Crystal, Case, Method, Remark, Result
amorphous SiO2 containing one OH for every six silicon atoms (simulated as Si36O75H6), "reaction Si-O + H2O → Si-OH + H-O of one molecule with one Si-O bond, single reaction site picked for a low TS: breaking bond 1.63 Å, first shell of attacked Si 4 O, first shell of leaving O 2 Si, angle at leaving atom 138°", transition-state theory on r2SCAN+rVV10, not checked against measurements; the glass is a bond-switching model; may be several orders of magnitude too high; no tunnelling or back reaction, "log10 of the rate constant in s⁻¹ (once the molecule is beside the bond, 25 °C) 0.4; log10 of the rate per bond in s⁻¹ (in equilibrium with the gas at 1 bar, 25 °C) -0.2"
gas-phase reaction Al(N(CH3)2)2(dmap) → Al(CH3N(CH2)CH2CH(CH3)O)(N(CH3)2) + HN(CH3)2, dmap: 1-dimethylamino-2-propoxide, transition-state theory on ωB97M(2)//PBE0-D3(BJ) with Lindemann falloff, the same calculation in ωB97M-V missed its lab check on main-group rates; the saddle lies below the separated products, "log10 of the rate constant in s⁻¹ (300 °C, in 100 Pa of N2) -2.7"
inward diffusion of B at the Ru(0001) surface, "1.7 B atoms/nm², from its most stable site on the surface to that up to 2.15 Å deep", r2SCAN+rVV10 + harmonic transition-state theory on rescaled rev-vdW-DF2 geometries and vibrations, not checked against measurements, log10 of the rate constant in s⁻¹ (200 °C) -7.7; log10 of the rate constant in s⁻¹ (300 °C) -4.1; log10 of the rate constant in s⁻¹ (400 °C) -1.6
Hf2Si2O5N2 in non-crystalline form, "reaction Si-O + H2O → Si-OH + H-O of one molecule with one Si-O bond, one scissile bond of 1.64 Å, chosen for a low-energy TS, Si under attack linked to 3 O and 1 N, leaving-group O linked to 1 Si and 2 Hf at 90° and 138° to the scissile bond", transition-state theory on r2SCAN+rVV10, "not checked against measurements; a learned potential made the glass; other bonds change too; may be several orders of magnitude too high; the search is unsure in glasses with a metal; includes the molecule's move from another atom, where it may react more easily; the attacked bond doesn't fully break; no tunnelling or back reaction", "log10 of the rate constant in s⁻¹ (once the molecule is beside the bond, 25 °C) 3.0"
outward migration of nitrogen at the Mo(321) stepped surface, "1.8 N atoms/nm², from the most stable subsurface site within 2.15 Å of the surface to the most stable surface site", RPBE + harmonic transition-state theory on rescaled rev-vdW-DF2 geometries and vibrations, -, log10 of the rate constant in s⁻¹ (200 °C) 4.6; log10 of the rate constant in s⁻¹ (300 °C) 6.1; log10 of the rate constant in s⁻¹ (400 °C) 7.1
near-surface diffusion of atomic N into the Rh(100) slab, "1.7 N nm⁻², initial state: lowest-energy site ≤ 2.15 Å deep, final state: lowest-energy site 2.15–4.3 Å deep", RPBE + harmonic transition-state theory on rescaled rev-vdW-DF2 geometries and vibrations, -, log10 of the rate constant in s⁻¹ (200 °C) -6.6; log10 of the rate constant in s⁻¹ (300 °C) -3.2; log10 of the rate constant in s⁻¹ (400 °C) -0.8
migration of the O atom from a deeper site toward the Al-terminated (100) surface of RuAl, "1.4 O atoms/nm², from the most stable subsurface site within 2.15 Å of the surface to the most stable surface site", r2SCAN+rVV10 + harmonic transition-state theory on rescaled rev-vdW-DF2 geometries and vibrations, not checked against measurements, log10 of the rate constant in s⁻¹ (200 °C) 8.0; log10 of the rate constant in s⁻¹ (300 °C) 8.9; log10 of the rate constant in s⁻¹ (400 °C) 9.5
O out-diffusion at the Ir(111) surface, "1.7 O atoms/nm², from the most stable subsurface site within 2.15 Å of the surface to the most stable surface site", BEEF-vdW + harmonic transition-state theory on rescaled rev-vdW-DF2 geometries and vibrations, -, log10 of the rate constant in s⁻¹ (200 °C) 12.7; log10 of the rate constant in s⁻¹ (300 °C) 12.7; log10 of the rate constant in s⁻¹ (400 °C) 12.8
amorphous organosilica (SiCOH) with a quarter of its siloxane linkages replaced by Si-CH2-Si (represented by Si32C16O48H32), "reaction Si-O + H2 → Si-H + H-O of one molecule with one Si-O bond, one bond chosen for product stability, 1.62 Å long, coordination 4 O at the attacked Si and 2 Si at the leaving O, angle at that O 162°", transition-state theory on r2SCAN+rVV10, not checked against measurements; the glass is a bond-switching model; may be several orders of magnitude too high; no tunnelling or back reaction, "log10 of the rate constant in s⁻¹ (once the molecule is beside the bond, 25 °C) -31.0; log10 of the rate per bond in s⁻¹ (in equilibrium with the gas at 1 bar, 25 °C) -34.3"
borophosphosilicate glass with three B and two P to 14 Si (modelled as Si28B6P4O75), "reaction B-O + NH3 → B-NH2 + H-O of one molecule with one B-O bond, at one 1.38 Å bond picked for a low transition state, with the attacked B bonded to 3 O, and the leaving O to 1 B and 1 P at an angle of 140° to the bond", transition-state theory on r2SCAN+rVV10, not checked against measurements; the glass is a bond-switching model; other bonds change too; may be several orders of magnitude too high; no tunnelling or back reaction, "log10 of the rate constant in s⁻¹ (once the molecule is beside the bond, 25 °C) -4.0; log10 of the rate per bond in s⁻¹ (in equilibrium with the gas at 1 bar, 25 °C) -4.0"
N outdiffusion at θ-CuAl2(001) (Al termination), "1.4 × 10¹⁴ N atoms/cm², migration from the most favorable site 2.15–5 Å deep to the most favorable one no deeper than 2.15 Å", RPBE + harmonic transition-state theory on rescaled rev-vdW-DF2 geometries and vibrations, not checked against measurements, log10 of the rate constant in s⁻¹ (200 °C) 1.0; log10 of the rate constant in s⁻¹ (300 °C) 3.1; log10 of the rate constant in s⁻¹ (400 °C) 4.6
Zr2Al2O7 in non-crystalline form, "reaction Al-O + H2O → Al-OH + H-O of one molecule with one Al-O bond, Al–O scission at a site chosen as representative, 2.08 Å bond, target Al bound to 5 O, leaving-group O shared by 2 Al and 2 Zr at 91°, 94° and 109° to the cleaved bond", transition-state theory on r2SCAN+rVV10, not checked against measurements; a learned potential made the glass; other bonds change too; the search is unsure in glasses with a metal; no tunnelling or back reaction, "log10 of the rate constant in s⁻¹ (once the molecule is beside the bond, 400 °C) 8.5; log10 of the rate per bond in s⁻¹ (in equilibrium with the gas at 1 bar, 400 °C) -7.3; log10 of the rate constant in s⁻¹ (once the molecule is beside the bond, 900 °C) 10.7; log10 of the rate per bond in s⁻¹ (in equilibrium with the gas at 1 bar, 900 °C) -2.3"